We ran rSCAN on ordered Y2Hf0.5Zr0.5P3 (#65) (remark: doubtful: it includes the strain energy of another functional's geometry) and found that its ΔE_f is -1.72 eV atom⁻¹.
When AlB2-type YB2 (#191) is calculated with r²SCAN+D3(BJ)-ATM, the ΔE_f is -0.66 eV atom⁻¹.
We ran r²SCAN+SOC on YAgZn2 (#225) and found that its ΔE_f is -0.30 eV atom⁻¹.
We ran DFT-r2SCAN on Be2Ti (P6/mmm) and found that its ΔE_f is -0.17 eV atom⁻¹.
When AlTaO4 (#65) is calculated with RPA@r²SCAN, the ΔE_f is -3.14 eV atom⁻¹.
We ran vdW-DF-cx on VFe2Cu (#119) (remark: doubtful: it includes the strain energy of another functional's geometry) and found that its ΔE_f is 0.04 eV atom⁻¹.
We ran SOGGA on Sn2Sc2Te5 (#164) (remark: doubtful: it includes the strain energy of another functional's geometry) and found that its ΔE_f is -0.72 eV atom⁻¹.
In the lab, FeAl2 (P-1) shows a formation enthalpy of -81.46 kJ/mol, or -0.2814 eV/atom (298 K). When FeAl2 (#70) is calculated with SOGGA, the ΔE_f is -0.35 eV atom⁻¹.
As measured, Mn2B (I4/mcm) has a formation enthalpy of -91.6 kJ/mol, or -0.316 eV/atom (tetragonal, 298 K). When Mn2B (#140) is calculated with mBEEF, the ΔE_f is -0.09 eV atom⁻¹.
When Li2GeO3 (#19) is calculated with r²SCAN+D3(BJ), the ΔE_f is -2.06 eV atom⁻¹.
We ran PET-MAD-S 1.6 (machine-learned potential) on VCu (P21/m) (remark: doubtful: it relaxed to a cell whose proportions differ from the given one's by over 8%) and found that its ΔE_f is 0.14 eV atom⁻¹.
We ran r²SCAN+rVV10 on ordered YAl0.5In0.5Cl4 (#2) and found that its ΔE_f is -1.99 eV atom⁻¹.